## ordered ZnSiSb0.5As1.5 in C2, Fe-for-Zn substitution
r2SCAN with HSE06 band edges results
no. of unpaired e⁻ (charge +1): 5
no. of unpaired e⁻ (charge 0): 4
no. of unpaired e⁻ (charge -1): 3

## 4H-SiC in P63mc, Cl on C's site next to Mg on Si's site
r2SCAN results
complex binding energy for (Cl_C–Mg_Si)^{•} formed from Cl_C^{•••} + Mg_Si′′ (isolated defects minus complex): 3.77 eV
complex binding energy for (Cl_C–Mg_Si)^{×} formed from Cl_C^{••} + Mg_Si′′ (isolated defects minus complex): 3.11 eV
complex binding energy for (Cl_C–Mg_Si)′ formed from Cl_C^{•} + Mg_Si′′ (isolated defects minus complex): 2.48 eV

## M-type YTaO4, self-localized hole
r2SCAN results
EST: 0.46 eV
Et − Ev: 1.55 eV
lattice distortion energy: 1.09 eV
hopping activation energy Ea: 0.20 eV

## CaPt3O6 in Cmmm, Cl-for-O substitution, Wyckoff position 8p (0.21, 0.37, 0), under the most favorable growth conditions for the defect
r2SCAN with HSE06 band edges results
remark: further charges may be stable
formation energy for EF in the middle of the band gap: 3.19 eV

## Al7BN8 in Cm, N-site vacancy, Wyckoff 2a (0.42, 0, 0.67), at the chemical potential limit that most favors the defect
r2SCAN with HSE06 band edges results
defect formation energy at the valence band maximum (q = +3): -3.49 eV
defect formation energy at the valence band maximum (q = +2): -2.68 eV
defect formation energy at the valence band maximum (q = +1): -1.47 eV
defect formation energy at the valence band maximum (q = 0): 2.70 eV
defect formation energy at the valence band maximum (q = -1): 7.25 eV
defect formation energy at the valence band maximum (q = -2): 12.37 eV

## Ba2ZnF6 in I4/mmm, Er-for-Ba substitution, defect formation energy minimized over growth conditions
r2SCAN with HSE06 band edges results
defect formation energy at the valence band maximum (q = +1): -3.98 eV
defect formation energy at the valence band maximum (q = -1): 6.77 eV

## AgHg2GaS4 in I-42m, Mg-for-Ga substitution, defect formation energy minimized over growth conditions
r2SCAN with HSE06 band edges results
defect formation energy at the valence band maximum (q = +1): 1.05 eV
defect formation energy at the valence band maximum (q = 0): 1.06 eV
defect formation energy at the valence band maximum (q = -1): 1.27 eV

## Sc3Pd12Sn in P4/mmm, neutral Pd-site vacancy, Wyck. 1d, frac. coords [0.5, 0.5, 0.5], Pd-rich regime
r2SCAN results
formation energy E_f: 1.05 eV

## Sr2GeN2 in Cmce, (010) surface, ending in Sr over N
r2SCAN results
surface energy per unit area: 0.65 J m⁻²

## NpAl2 in Fd-3m
r2SCAN results
V/N: 20.2 Å³/atom

## CuMg6ZnO8 in P4/mmm, (101) surface, ending in half a plane of Mg2O2 over CuMgO2
r2SCAN results
E_vac − EF: 3.48 eV

## Si-I, Pt at a substitutional site complexed with Sb at a substitutional site
HSE06 results
complex binding energy for (Pt_Si–Sb_Si)^{•} formed from Pt_Si^{×} + Sb_Si^{•} (isolated defects minus complex): 0.21 eV
complex binding energy for (Pt_Si–Sb_Si)^{×} formed from Pt_Si′ + Sb_Si^{•} (isolated defects minus complex): 0.52 eV
complex binding energy for (Pt_Si–Sb_Si)′ formed from Pt_Si′ + Sb_Si^{•} + e⁻ (isolated defects minus complex): 0.71 eV

## CoMnBr4 in C2/m
HSE06 results
calculated 1L band gap: 3.20 eV

## Pb0.938Cr0.062S in Fm-3m, substitutionally disordered alloy
r2SCAN+rVV10 results
E_mix: 28.5 meV/atom
alloy interaction parameter: 0.973 eV per shared site
theoretical density: 7.41 g cm⁻³
V/V_Vegard − 1: 1.0 %

## IrP2 in P21/c, (010) slab, terminated by P over Ir, from the bulk band edges
HSE06 results
CBM depth below vacuum: 4.93 eV

## Zr3V3C in Fd-3m, single niobium impurity atom
r2SCAN results
remark: it replaces V
enthalpy of solution at saturation: 0.16 eV
relaxation volume ΔV_rel: 2.7 Å³ per solute atom

## ordered CuIn0.5Ga0.5S2 in I-4, Pr-for-In substitution, defect formation energy minimized over growth conditions
r2SCAN with HSE06 band edges results
defect formation energy at the valence band maximum (q = 0): 1.26 eV
defect formation energy at the valence band maximum (q = -1): 3.86 eV

## cubic K2TeCl6
r2SCAN+rVV10 results
calculated band gap: 2.59 eV

## YCr4C4 in I4/m, (130) slab, terminated by Cr over CrC
r2SCAN results
tensile surface stress τ averaged over in-plane directions: 0.3 N/m

## NbSbF10 in P-1, (001) slab, terminated by F over F and F, from the bulk band edges
r2SCAN+rVV10 results
CBM depth below vacuum: 5.23 eV

## SrGaAlTe4 in P4/nbm, (210) surface, ending in Te over Sr (out of SrGaAl), Te, Te, GaAl (out of SrGaAl) and Te, from the bulk band edges
r2SCAN+rVV10 results
CBM depth below vacuum: 3.42 eV

## antifluorite K2PtCl6 in Fm-3m, (111) surface, ending in KCl3 over Pt
r2SCAN+rVV10 results
surface energy per unit area: 0.18 J m⁻²

## Sc2HfAlC in P4/mmm, (001) surface, ending in HfAl over Sc2C and, on the other side, ending in Sc2C over HfAl
r2SCAN results
mean surface excess energy per unit area: 1.78 J m⁻²
tensile surface stress averaged over both faces and all in-plane directions: 1.9 N/m

## Hf5GaSb3 in P63/mcm, neutral Ga-site vacancy, gallium chemical potential at its upper limit
r2SCAN results
formation energy E_f: 1.50 eV

## Hf3SiO8 in P-43m, (111) slab, terminated by 3 O over O and Hf3Si, from the bulk band edges
HSE06 results
CBM depth below vacuum: 3.07 eV

## CaIr2B2 in Fddd, (010) surface, ending in B over CaIr2
r2SCAN results
E_vac − EF: 4.46 eV

## RbPSe6 in Pca21, (110) slab, terminated by RbSe over 2 Se, from the bulk band edges
r2SCAN+rVV10 results
VBM depth below vacuum: 5.38 eV

## BiSb3Se6 in P21/m, Te-for-Sb substitution, 2e Wyckoff site, (x, y, z) = (0.35, 0.25, 0.93)
HSE06 results
(-/+) charge transition level above the VBM: 0.55 eV
(-/+) charge transition level below the CBM: 0.28 eV

## (Ag0.25Cu0.75)2ZnSiS4 in Pc, substitutionally disordered alloy
HSE06 results
calculated band gap: 2.98 eV

## Cs2RbCo(CN)6 in P21/c, (001) slab, terminated by half a plane of Cs2N2 over C, from the bulk band edges
r2SCAN results
CBM depth below vacuum: 1.64 eV

## CaInIrO6 in P-31c, neutral Ir-site vacancy, iridium chemical potential at its upper limit
r2SCAN results
unrelaxed defect formation energy: 12.49 eV
total magnetic moment change ΔM: 3.1 Bohr magnetons

## YPd in Cmcm
r2SCAN results
V/N: 22.3 Å³/atom